r2SCAN on HSE06 geometries predicts that a N monovacancy neighboring Li replacing Al in wurtzite AlN (charge +2, spin 1/2, about Cs symmetry, nucleus: Al with 4 N at 1.87 to 1.88 Å, 1.88 Å from the atom with the most spin) has a ²⁷Al nuclear quadrupole coupling constant (NQCC) of -2.07 MHz and a N↑ − N↓ in the atom's Voronoi cell of -0.001 electrons.

PBEsol on HSE06 geometries gives Si replacing Al in theta-Al2O3 (charge 0, spin 1/2, on the Al site with 4 O at a mean 1.77 Å, about C1 symmetry, nucleus: Al with 4 O at 1.77 to 1.83 Å, 2.56 Å from the atom with the most spin) (remark: this charge is never the stable one) a ²⁷Al nuclear quadrupole coupling constant (NQCC) of 5.59 MHz and a N↑ − N↓ in the atom's Voronoi cell of 0.150 electrons.

PBEsol on HSE06 geometries predicts that Sn replacing Si neighboring Al replacing Si in quartz (SiO2) (P3_221) (charge 0, spin 1/2, about C1 symmetry, nucleus: Al with 4 O at 1.69 to 1.82 Å, part of the defect, 1.82 Å from the atom with the most spin) (remark: HSE06, which gave the structure, may spread the hole too far) has a ²⁷Al nuclear quadrupole coupling constant (NQCC) of 13.8 MHz and a N↑ − N↓ in the atom's Voronoi cell of -0.009 electrons.

DD-PBE0 on HSE06 geometries gives Y replacing Zr neighboring Al replacing Si in ZrSiO4 (I4_1/amd) (charge -1, spin 1/2, about Cs symmetry, nucleus: Al with 4 O at 1.70 to 1.80 Å, part of the defect, 1.8 Å from the atom with the most spin) (remark: the sign means little, as η is near 1) a ²⁷Al nuclear quadrupole coupling constant (NQCC) of -13.4 MHz.

r2SCAN on HSE06 geometries gives Zr replacing Hf neighboring Al replacing Hf in monoclinic HfO2 (charge 0, spin 1/2, about C1 symmetry, nucleus: Al with 6 O at 1.85 to 2.12 Å, part of the defect, 2.12 Å from the atom with the most spin) (remark: a lower, rearranged state exists) a ²⁷Al nuclear quadrupole coupling constant (NQCC) of 5.88 MHz and a N↑ − N↓ in the atom's Voronoi cell of -0.008 electrons.

DD-PBE0 on HSE06 geometries gives O on a lattice site neighboring Al on a lattice site in diamond (C) (charge -2, spin 1/2, about C1 symmetry, nucleus: Al with 1 O at 1.64 Å and 4 C at 1.81 to 2.21 Å, part of the defect, 2.5 Å from the atom with the most spin) a ²⁷Al nuclear quadrupole coupling constant (NQCC) of -14.2 MHz and a N↑ − N↓ in the atom's Voronoi cell of 0.008 electrons.

HSE predicts that F replacing O neighboring Al replacing Ti in rutile TiO2 (charge -1, spin 1/2, about C1 symmetry, nucleus: Al with 5 O at 1.87 to 1.95 Å and 1 F at 1.91 Å, part of the defect, 3.48 Å from the atom with the most spin) has a ²⁷Al nuclear quadrupole coupling constant (NQCC) of -5.01 MHz, an asymmetry parameter of the electric-field-gradient (EFG) tensor of 0.08 and a N↑ − N↓ in the atom's Voronoi cell of 0.000 electrons.

HSE predicts that Be replacing Ga neighboring Al replacing Ga in monoclinic Ga2O3 (charge +1, spin 1, on the Ga site with 4 O at a mean 1.84 Å and the Ga site with 6 O at a mean 2.00 Å, about C1 symmetry, nucleus: Al with 6 O at 1.89 to 2.00 Å, part of the defect, 4.58 Å from the atom with the most spin) has a ²⁷Al nuclear quadrupole coupling constant (NQCC) of 2.35 MHz, an asymmetry parameter of the electric-field-gradient (EFG) tensor of 0.36 and a N↑ − N↓ in the atom's Voronoi cell of 0.000 electrons.